Computed values

Within r²SCAN+rVV10, beryllium antimonide (BeSb$_{2}$) (#138) is found to have a magnetization M of 0.00 Bohr magnetons per atom.
calcium yttrium phosphide (Ca$_{2}$YP) (#156) was studied in DFT (r2SCAN), where its magnetization M equals 0.04 Bohr magnetons per atom.
Within DFT (r2SCAN), the Th-Co compound ThCo$_{3}$ (#63) is found to have a magnetization M of 0.00 Bohr magnetons per atom.
V$_{2}$SiO$_{6}$ (#4) was studied in r²SCAN+U (remark: the magnetic order is undecided), where its magnetization M equals 0.22 Bohr magnetons per atom.
La2CuTiO6 (P2/c) was studied in hybrid DFT (HSE06), where its magnetization M equals 0.00 Bohr magnetons per atom.
LiAl(SeO4)2 (C2/m) was studied in DFT (r2SCAN), where its magnetization M equals 0.00 Bohr magnetons per atom.
Within r²SCAN+rVV10, cubic cobalt diselenide (#205) is found to have a magnetization M of 0.33 Bohr magnetons per atom.
Within DFT (r2SCAN), Ba8Nb7O24 (P3m1) (remark: the magnetic order is undecided) is found to have a magnetization M of 0.01 Bohr magnetons per atom.
hafnium aluminum phosphide (Hf$_{6}$AlP$_{2}$) (#189) was studied in r²SCAN+rVV10, where its magnetization M equals 0.00 Bohr magnetons per atom.
barium indium tin nitride (Ba$_{2}$In$_{2}$SnN$_{4}$) (#2) was studied in DFT (r2SCAN) (remark: the magnetic order is undecided), where its magnetization M equals 0.02 Bohr magnetons per atom.
manganese titanium technetium oxide (Mn$_{4}$TiTc$_{3}$O$_{12}$) (#161) was studied in r²SCAN+U, where its magnetization M equals 0.00 Bohr magnetons per atom.
Within r²SCAN+rVV10, ruthenarsenite (ruthenium monoarsenide) is found to have a magnetization M of 0.00 Bohr magnetons per atom.
AuCsBr3 (C2/m) was studied in r²SCAN+rVV10, where its magnetization M equals 0.00 Bohr magnetons per atom.
calcium iridium oxide (CaIr$_{2}$O$_{5}$) (#10) was studied in DFT (r2SCAN), where its magnetization M equals 0.01 Bohr magnetons per atom.
RuSbTe$_{4}$ (#6) was studied in r²SCAN+rVV10, where its magnetization M equals 0.00 Bohr magnetons per atom.
cobalt palladium copper germanide (CoPd$_{2}$CuGe$_{2}$) (#31) was studied in DFT (r2SCAN), where its magnetization M equals 0.00 Bohr magnetons per atom.